Formula & Symmetry & Case & Method & Remark & Distance between the Al-N neighbours that the load stretches most (at 16% compressive strain) [Å] & Distance between the Al-N neighbours that the load stretches most (at 18% compressive strain) [Å] & Distance between the Al-N neighbours that the load stretches most (at 20% compressive strain) [Å] & Distance between the Al-N neighbours that the load stretches most (at 22% compressive strain) [Å] & Distance between the Al-N neighbours that the load stretches most (at 24% compressive strain) [Å] & Distance between the Al-N neighbours that the load stretches most (at 26% compressive strain) [Å] \\
\hline
AlN & P6$_3$mc, #186 & wurtzite phase, under uniaxial compressive stress in the [2-1-10] direction & r2SCAN & past the first instability in r2SCAN & 1.855 & 1.849 & 1.844 & 1.837 & 1.832 & 1.824 \\